| crystal | case | theory | remark | quadrupole coupling C_Q of ⁷¹Ga [MHz] |
|---|---|---|---|---|
| non-crystalline InGaZnO4 formed by cooling at 3 kelvin per picosecond | Ga atom (bonded to 4 O; 2.96 Å from the defect) at interstitial H (charge -1; as H on metal; nearest metals Zn at 1.6 Å, Zn at 1.8 Å, Ga at 2.8 Å, Ga at 3.0 Å and In at 3.1 Å) | LAK on r2SCAN geometries | such values missed their lab check; a learned potential made the glass; usually not the lowest form at this charge | 13.5 |